DFT results

[HSE] rhombohedral Ba₄ZrS₆ [R3̄c]: calculated Eg^dir = 2.88 eV
[HSE] ZnInSbO5 [Cmc21]: calculated Eg^dir = 3.01 eV, calculated band gap including spin-orbit coupling = 2.78 eV
[HSE] SrCa3Se4 [Cmmm]: calculated Eg^dir = 2.97 eV, calculated band gap including spin-orbit coupling = 2.83 eV
[HSE] rhombohedral La₃AsTe₃ [R3c]: calculated Eg^dir = 1.29 eV, calculated band gap including spin-orbit coupling = 1.10 eV
[HSE] monoclinic LaNiO₃ [P2₁/m]: calculated Eg^dir = 2.67 eV, volumetric mass density = 6.17 g cm⁻³, energy relative to competing phases = 38 meV/atom [experiment: LaNiO3 (rhombohedral, R-3c): density 7.219 g/cm³]
[HSE] monoclinic K₂Ta₂MoTeO₁₂ [C2]: calculated Eg^dir = 4.26 eV, volumetric mass density = 5.18 g cm⁻³, energy relative to competing phases = 19 meV/atom
[HSE] trigonal Cr₂HfO₈ [P3̄m1]: calculated Eg^dir = 3.50 eV
[HSE] orthorhombic Mg₂ZnO₃ [Pnma]: calculated Eg^dir = 4.46 eV
[HSE] tetragonal strontium oxyorthosilicate (Sr₃SiO₅) [P4/ncc]: calculated Eg^dir = 5.68 eV, calculated band gap including spin-orbit coupling = 5.65 eV
[HSE] tetragonal LiMg₃Ga₃Te₈ [P4̄]: calculated Eg^dir = 2.38 eV, calculated band gap including spin-orbit coupling = 2.08 eV
[r²SCAN] monoclinic CsNaIn₂F₆ [Pc]: calculated Eg^dir = 4.23 eV, calculated band gap including spin-orbit coupling = 4.00 eV
[r²SCAN] Y2Sc4WN8 [Cm]: calculated Eg^dir = 0.89 eV